Calculated properties

Crystal	Functional	Remark	Result
surface reaction SiH2Cl2_ads → SiH2Cl_ads + Cl_ads on single-crystal Mo(110)	RPBE//rev-vdW-DF2	it probably has a faster way to split	activation energy from the adsorbed reactant 0.02 eV; saddle-point energy with respect to the gaseous reactant -1.64 eV
surface reaction Ru(OH)_ads → RuO_ads + H_ads on single-crystal Ru(10-11)	optB88-vdW//rev-vdW-DF2	the same calculation in rev-vdW-DF2 missed its lab check; a much lower path may exist	activation energy from the adsorbed reactant 1.34 eV